HfPt4S4Se6 [Cm], 2D sheet, 2 layers thick by r²SCAN+D3(BJ) (remark: doubtful) => ionisation energy 5.5 eV
HfPd9Sn2 [P4/mmm], neutral antisite Hf on the Pd sublattice (Hf_Pd) (site 1 of 4), 24-site supercell, all Δμ = 0 relative to the elemental phases by PBEsol => E_f 1.9 eV
Ra2AuO3, (001) thin film, thickness t ≈ 13 Å (ordered-cell indices) by HSE06 => workfunction 1.3 eV
Ga4As3Bi [Amm2] by MS0 => theoretical ε(lowest unoccupied) − ε(highest occupied) 0.000 eV
YSc2InN4 (110) surface [Imma], 6.9 Å thick film by HSE06 => electron affinity 2.0 eV
Pd2InS3 [P-3m1], substitutional P impurity at the S site (P_S), 1 in every 18 substituted by r²SCAN+SOC (remark: doubtful: it includes the strain energy of another functional's geometry) => substitution energy E_sub 0.3 eV
KZnSb (11-20) surface [P-6m2], 4.5 Å thick film by HSE06 => specific surface energy 0.4 J/m2
InGa3Se3S, substitutional Zn impurity at the Ga site (Zn_Ga) (next to 1 In, 1 S and 2 Se) in a sheet, 1 in every 12 substituted by r²SCAN (remark: doubtful) => electron affinity 5.5 eV
cubic Rb3Bi (110) surface [Fm-3m], 15.8 Å thick film by HSE06 => specific surface energy 0.2 J/m2
Ti2Rh (001) surface [I4/mmm], 14.5 Å thick film by PET-OMat-S (machine-learned potential) => specific surface energy 2.3 J/m2
Mg4La2AuAg [Amm2] by PBEsol => D(E) averaged from about 0.2 eV below to about 0.2 eV above EF 0.643 states/eV per atom, G_VRH 25.89 GPa, VRH Young's modulus 66.87 GPa, polycrystalline Poisson's ratio ν (Hill average) 0.291, longitudinal wave speed cL in a polycrystal 3.882 km/s, polycrystalline shear wave velocity 2.107 km/s
DySI [Pmmn] by rVV10 (remark: not the ground state) => a-axis length 4.198 Å, b 5.413 Å, lattice parameter c 8.970 Å, mass per unit volume 5.237 g/cm³, average nearest-neighbor distance 2.850 Å, average interlayer spacing 8.970 Å; vs observed: DySI (hexagonal): density 5.23 g/cm³ (X-ray density)